{"formula": "Cl_O in the a-HfO2/a-SiO2 stack between TiN(001) contacts with 1.7 excess O per nm²", "case": "11.3 Å from the electrode's outer plane at interface 1 (with the amorphous HfO2) and 0.9 Å from the boundary between the oxides, in the amorphous HfO2, at a site bonded to 3 Hf, 8.6×10¹³ per cm²", "xc": "r²SCAN", "remark": "one site in one model", "defect charge q for the Fermi level at that of the electrode [e]": 1, "ΔN_Bader of the electrode due to the defect (positive for electrons gained)": 0.41, "Bader partial charge of Cl [e]": -0.74, "nearest-neighbour distance of the Cl atom (Cl–Hf) [Å]": 2.610}